Simulation summary

diamond (C), substitutional Fe atom (Fe_C), charge +1, spin 1/2, about D2d symmetry, nucleus: Fe with 4 C at 1.75 Å, part of the defect and with the most spin
functional: HSE06
remark: transition-metal guests' couplings missed their lab check; the orbital term is left out, and may be large
isotropic ⁵⁷Fe hyperfine coupling constant A_iso: -0.10 MHz
iron-57 axial hyperfine constant (A∥ − A_iso)/2: 21.3 MHz

GaN, Fe–Ge defect pair (Fe_Ga–Ge_Ga), charge +1, spin 5/2, about Cs symmetry, nucleus: Fe with 4 N at 1.95 to 2.01 Å, part of the defect and with the most spin
functional: DD-PBE0 on HSE06 geometries
remark: transition-metal guests' couplings missed their lab check; the orbital term is left out, and may be large
isotropic ⁵⁷Fe hyperfine coupling constant A_iso: -14.4 MHz
iron-57 axial hyperfine constant (A∥ − A_iso)/2: 0.08 MHz